Calculated properties

r2SCAN+rVV10 predicts that rhombohedral LiSnP (R-3m) has a ρ_calc of 4.25 g cm⁻³, an E_coh per atom of 3.28 eV atom⁻¹ and a Fermi-level density of states of 0.06 per eV per atom. r2SCAN+rVV10 gives tetragonal La3ScSb3 (I4/mmm) a ρ_calc of 6.04 g cm⁻³, an E_compound − E_competing phases of 19 meV/atom, an E_coh per atom of 4.91 eV atom⁻¹ and a Fermi-level density of states of 0.44 per eV per atom.